First-principles data

r2SCAN with a full core hole predicts that an O atom (neighbours In at 2.11 Å (which has 6 O), In at 2.14 Å (5 O), In at 2.15 Å (6 O), In at 2.58 Å (7 O)) in indium gallium oxide (amorphous, 3 In per 1 Ga) (undefected host, quenched structure no. 7, broadening width 1 eV, energies corrected to reproduce the experimental peak in ZnO) (remark: such values missed their lab check; a learned potential made the glass) has an oxygen K-edge XAS onset (0.25 Mb cross-section threshold) of 531.37 eV, an O K-edge absorption centroid position in the 528–548 eV window of 538.26 eV, an O K-edge XANES peak energy (peak 1 of 3) of 532.7 eV, an O K-edge XAS peak position (peak 2 of 3) of 537.5 eV and a hν at O K-edge XAS peak 3 of 3 of 544.2 eV.